{"formula": "hexagonal Ni3N", "sg": "P6322", "case": "neutral N vacancy defect (Vac_N), 24-atom supercell", "xc": "r²SCAN", "average displacement of first-nearest-neighbor atoms away from the defect site [angstrom]": -0.048, "max. displacement of host atoms [angstrom]": 0.060}
{"formula": "orthorhombic NiZn6", "sg": "Cmcm", "case": "neutral Zn vacancy defect (Vac_Zn) (next to 2 Ni and 7 Zn), 28-atom supercell", "xc": "r²SCAN", "average displacement of first-nearest-neighbor atoms away from the defect site [angstrom]": -0.035, "max. displacement of host atoms [angstrom]": 0.105}
{"formula": "hexagonal BaCeN2", "sg": "P63/mmc", "case": "neutral Ce-on-Ba antisite (Ce_Ba), 32-atom supercell", "xc": "PBEsol", "average displacement of first-nearest-neighbor atoms away from the defect site [angstrom]": -0.340, "max. displacement of host atoms [angstrom]": 0.340}
{"formula": "tetragonal BiTeS2O", "sg": "P4/nmm", "case": "neutral Bi vacancy defect (Vac_Bi), 40-atom supercell", "xc": "r²SCAN", "average displacement of first-nearest-neighbor atoms away from the defect site [angstrom]": 0.228, "max. displacement of host atoms [angstrom]": 0.229}
{"formula": "rhombohedral FeCuBi2O6", "sg": "R3", "case": "neutral Cu vacancy defect (Vac_Cu), 40-atom supercell", "xc": "r²SCAN", "remark": "not the ground state; doubtful", "average displacement of first-nearest-neighbor atoms away from the defect site [angstrom]": 0.146, "max. displacement of host atoms [angstrom]": 0.188}
{"formula": "RuNbO4", "sg": "R-3m", "case": "neutral Nb vacancy, 24-atom cell", "xc": "r²SCAN", "average displacement of first-nearest-neighbor atoms away from the defect site [angstrom]": 0.196, "max. displacement of host atoms [angstrom]": 0.256}
{"formula": "Hf2WGa2", "sg": "P4/mbm", "case": "neutral Hf-on-Ga antisite, 30-atom cell", "xc": "r²SCAN", "average displacement of first-nearest-neighbor atoms away from the defect site [angstrom]": 0.083, "max. displacement of host atoms [angstrom]": 0.140}
{"formula": "YHf2Zn6", "sg": "P6/mmm", "case": "neutral Y-on-Zn antisite, 27-atom cell", "xc": "r²SCAN", "average displacement of first-nearest-neighbor atoms away from the defect site [angstrom]": 0.149, "max. displacement of host atoms [angstrom]": 0.203}
{"formula": "monoclinic ZrAu6Ag", "sg": "C2/m", "case": "neutral Zr vacancy defect (Vac_Zr), 32-atom supercell", "xc": "r²SCAN", "average displacement of first-nearest-neighbor atoms away from the defect site [angstrom]": -0.047, "max. displacement of host atoms [angstrom]": 0.073}
{"formula": "tetragonal CdZn2SSe2", "sg": "I-4m2", "case": "neutral Se vacancy defect (Vac_Se), 30-atom supercell", "xc": "r²SCAN", "average displacement of first-nearest-neighbor atoms away from the defect site [angstrom]": -0.167, "max. displacement of host atoms [angstrom]": 0.724}
{"formula": "trigonal TaNbW2Co8", "sg": "P3m1", "case": "neutral Co vacancy defect (Vac_Co) (site 2 of 4), 36-atom supercell", "xc": "r²SCAN", "average displacement of first-nearest-neighbor atoms away from the defect site [angstrom]": -0.079, "max. displacement of host atoms [angstrom]": 0.088}
{"formula": "orthorhombic WSeTe", "sg": "Pmmn", "case": "neutral Se vacancy defect (Vac_Se), 24-atom supercell", "xc": "r2SCAN+rVV10", "average displacement of first-nearest-neighbor atoms away from the defect site [angstrom]": -0.099, "max. displacement of host atoms [angstrom]": 0.146}
{"formula": "double perovskite Ba2CoReO6", "case": "neutral Co vacancy defect (Vac_Co), 40-atom supercell", "xc": "r²SCAN", "remark": "not the ground state", "average displacement of first-nearest-neighbor atoms away from the defect site [angstrom]": 0.069, "max. displacement of host atoms [angstrom]": 0.071}
{"formula": "orthorhombic Sc6InGa5", "sg": "Immm", "case": "neutral Sc vacancy defect (Vac_Sc) (next to 6 Ga, 2 In and 6 Sc), 24-atom supercell", "xc": "r²SCAN", "average displacement of first-nearest-neighbor atoms away from the defect site [angstrom]": -0.120, "max. displacement of host atoms [angstrom]": 0.471}
{"formula": "monoclinic ordered In0.625Al0.375As", "sg": "Pm", "case": "neutral As vacancy defect (Vac_As) (site 8 of 8), 32-atom supercell", "xc": "r²SCAN", "average displacement of first-nearest-neighbor atoms away from the defect site [angstrom]": -0.087, "max. displacement of host atoms [angstrom]": 0.623}
{"formula": "YAgHfS4", "sg": "Imma", "case": "neutral S-on-Hf antisite, 28-atom cell", "xc": "r²SCAN", "average displacement of first-nearest-neighbor atoms away from the defect site [angstrom]": -0.082, "max. displacement of host atoms [angstrom]": 0.085}
{"formula": "tetragonal Pd4CuGaAs", "sg": "P4/mmm", "case": "neutral Pd-on-Ga antisite (Pd_Ga), 28-atom supercell", "xc": "r²SCAN", "average displacement of first-nearest-neighbor atoms away from the defect site [angstrom]": 0.024, "max. displacement of host atoms [angstrom]": 0.104}
{"formula": "tetragonal RhCu2In", "sg": "I-4m2", "case": "neutral Cu vacancy defect (Vac_Cu) (site 2 of 2), 32-atom supercell", "xc": "r²SCAN", "average displacement of first-nearest-neighbor atoms away from the defect site [angstrom]": -0.018, "max. displacement of host atoms [angstrom]": 0.117}
{"formula": "rhombohedral ZrTi3CrC5", "sg": "R3m", "case": "neutral Zr vacancy defect (Vac_Zr), 40-atom supercell", "xc": "r²SCAN", "average displacement of first-nearest-neighbor atoms away from the defect site [angstrom]": -0.008, "max. displacement of host atoms [angstrom]": 0.218}
{"formula": "TaMoCo4", "sg": "C2/m", "case": "neutral Ta-on-Co antisite (site 3 of 3), 36-atom cell", "xc": "r²SCAN", "remark": "doubtful: the result may have an error that comes from the set-up or the analysis", "average displacement of first-nearest-neighbor atoms away from the defect site [angstrom]": 0.081}
{"formula": "Hf2FePdCu2Al2", "sg": "Pmm2", "case": "neutral Al vacancy, 32-atom cell", "xc": "r²SCAN", "average displacement of first-nearest-neighbor atoms away from the defect site [angstrom]": -0.005, "max. displacement of host atoms [angstrom]": 0.085}
{"formula": "Pb8Se5Te3", "sg": "R-3m", "case": "neutral Se vacancy (site 3 of 3), 48-atom cell", "xc": "HSE06", "average displacement of first-nearest-neighbor atoms away from the defect site [angstrom]": -0.091, "max. displacement of host atoms [angstrom]": 0.121}
{"formula": "rhombohedral Mo3Se3I", "sg": "R-3", "case": "neutral Se-on-I antisite (Se_I), 28-atom supercell", "xc": "r²SCAN", "average displacement of first-nearest-neighbor atoms away from the defect site [angstrom]": -0.040, "max. displacement of host atoms [angstrom]": 0.040}
{"formula": "monoclinic In2Ga2S3Te", "sg": "Pm", "case": "neutral Te-on-In antisite (Te_In) (6-fold site), 32-atom supercell", "xc": "r²SCAN", "average displacement of first-nearest-neighbor atoms away from the defect site [angstrom]": 0.074, "max. displacement of host atoms [angstrom]": 0.363}